We ran r²SCAN on KGaSiO4 (space group P31c) and found that its number of electrons in occupied 3p states per K atom is 6.0, its potassium 3p band centre (filled states only, valence band top at zero) is -11.17 eV, its number of electrons in occupied 4s states per Ga atom is 0.5, its gallium 4s band centre (filled states only, valence band top at zero) is -6.37 eV, its number of electrons in occupied 4p states per Ga atom is 0.8 and its gallium 4p band centre (filled states only, valence band top at zero) is -3.67 eV.